DFT results

| Compound | Space group | Case | Theory | Remark | Work function [eV] |
|---|---|---|---|---|---|
| (101)-oriented ScZr2Ni2 surface | P4/mbm | 10.4 Å film | LDA | - | 3.71 |
| (100)-oriented CuInGa3 surface | P21/m | 11.9 Å film | HSE06 | - | 4.23 |
| rutile-type PdF2 | P42/mnm | (001) surface, 5.2 Å film | GGA-PBEsol | - | 5.60 |
| LaAuAs | - | (11-20)-oriented film, about 9 Å thick (on the ordered crystal's own axes), with Ni for the outermost Au | r²SCAN | - | 3.11 |
| (001)-oriented Ni4Au2Sn7 surface | C2/m | 8.2 Å film | HSE06 | - | 4.78 |
| (100)-oriented WAg surface | Cmme | 9.4 Å film | GGA-PBEsol | - | 4.24 |
| (010)-oriented Ca4AuAgN2 surface | Amm2 | 5.3 Å film | r2SCAN+D3(BJ)-ATM | - | 3.00 |
| (100)-oriented TiNi3Al4 surface | I4/mmm | 7.7 Å film | HSE06 | - | 4.43 |
| YInBi2 | - | (110)-oriented film, about 9 Å thick, with Sc for the outermost Y | HSE06 | - | 3.97 |
| (100)-oriented Ba2InTe4 surface | P21/m | 7.8 Å film | GGA-PBEsol | doubtful | 4.33 |
| SrCaSn6 | R-3m | (10-11) surface, 11.5 Å film | WC | - | 3.38 |
| (010)-oriented Hf2N surface | Pnnm | 8.2 Å film | r2SCAN+D3(BJ)+SOC | - | 3.66 |
| (100)-oriented Zr2Ge surface | P4/nmm | 9.8 Å film | r2SCAN+rVV10 | - | 3.72 |
| (10-10)-oriented MgCuAs surface | P63mc | 10.6 Å film | r2SCAN+rVV10 | doubtful | 4.53 |
| (010)-oriented Y6BSe3S2 surface | C2/m | 17.6 Å film | rev-vdW-DF2 | - | 2.87 |
| (100)-oriented AgAl surface | P4/nmm | 4.3 Å film | r2SCAN+D3(BJ)+SOC | - | 4.28 |
| Au2Al | Fm-3m | (110) surface, 12.7 Å film | rev-vdW-DF2 | - | 5.03 |
| YS | - | (001)-oriented film, about 11 Å thick, with Lu for the outermost Y | GGA-PBEsol | - | 2.54 |
| (100)-oriented La3Ni2Ge2 surface | Immm | 8.5 Å film | LDA | - | 3.37 |
| (100)-oriented SrPdSi3 surface | I4mm | 10.7 Å film | LDA | - | 3.92 |
| VMoNbS6 | - | neutral S vacancy (next to 2 Mo and 1 V) in a sheet, 27-atom cell | r2SCAN+rVV10 | - | 5.86 |
| (100)-oriented YCu4Zn2 surface | I4/mmm | 12.7 Å film | vdW-DF-cx | - | 3.95 |
| (100)-oriented UCuPO surface | P4/nmm | 3.7 Å film | PBEsol+SOC | - | 3.98 |
| (010)-oriented CuIn3 surface | P21/m | 11.8 Å film | BEEF-vdW | - | 4.16 |
| (100)-oriented AuCuZn2 surface | Pmmn | 4.4 Å film | r2SCAN+D3(BJ)-ATM | - | 4.63 |
| (10-10)-oriented Ca2Mg3Zn surface | P63/mmc | 15.9 Å film | LDA | - | 3.08 |
| (110)-oriented HfZrMoZn surface | F-43m | 4.7 Å film | v2-sregTM | - | 4.17 |
| (010)-oriented Sr2UCu2S5 surface | C2/m | 5.9 Å film | GGA-PBEsol | - | 3.50 |
| (110)-oriented Ti3Ni2 surface | P4/mmm | 8.4 Å film | AM05 | - | 3.35 |
| (010)-oriented Ca7Pd2Au2 surface | Imm2 | 15.2 Å film | GAM | - | 3.09 |
| TaMo3C2N2 | P-6m2 | (11-20) surface, 5.8 Å film | r²SCAN | - | 3.99 |
| (110)-oriented YPtPdIn surface | F-43m | 11.8 Å film | TM | - | 3.68 |